Computed values

iron cluster (n = 4) on a monolayer MoSe$_2$ support, unreacted adsorbed state by r²SCAN+rVV10 (remark: this method missed its lab check; rests on an intact structure that is metastable against reacting with the surface; the flat form isn't level) -> ΔE(upright or heaped − flat-lying) -0.38 eV
monoclinic (P21/c) ZrO2 with Mg on 3.12% of the cation sites, compensating vacancies on 1.56% of the O sites and uncompensated vacancies on 3.12% of the O sites, stress-free, one quasi-random Zr31MgO61 cell by r2SCAN (remark: not checked against measurements) -> mean static dielectric constant at fixed strain 19.9, ⟨ε$_∞$⟩ 5.37, ε$_{min}$^S (static, smallest principal value) 16.9, middle principal static relative permittivity at fixed strain 20.9, largest principal static relative permittivity ε^S 22.1